* CsH2K4RbTe2 in I4/mmm, No. 139: DFT (PBEsol) (remark: doubtful: the cell and its end members may not have kept one structure) mixing enthalpy with respect to P4/mmm RbK2TeH and P4/mmm CsK2TeH -0.103 meV per atom